First-principles data

| compound | symmetry | case | functional | result |
|---|---|---|---|---|
| intermetallic PuGa | I4/mmm | - | v2-sregTM | density of electronic states g(E) within roughly 0.2 eV on either side of the Fermi level 1.645 states/eV per atom; spin polarisation of the electronic states near the Fermi level 76.64 %; largest atomic spin magnetic moment 5.285 Bohr magnetons |
| intermetallic Cu7Cd | Fm-3m | on the lattice of Cu7In | DFT (LDA) | density of electronic states g(E) within roughly 0.2 eV on either side of the Fermi level 0.303 states/eV per atom |
| HfPo | P63/mmc | - | WC | density of electronic states g(E) within roughly 0.2 eV on either side of the Fermi level 0.558 states/eV per atom; avg. Fermi velocity vF 2.404 10⁵ m/s; polycrystalline shear modulus in the Voigt-Reuss-Hill approximation 52.17 GPa; VRH Young's modulus 130.9 GPa; elastic constant C11 140.3 GPa; elastic constant C12 46.72 GPa |
| TaMoS2Se2 | - | sheet, +4% uniaxial strain along a shortest lattice vector, other dimensions held | DFT (LDA) | density of electronic states g(E) within roughly 0.2 eV on either side of the Fermi level 0.510 states/eV per atom |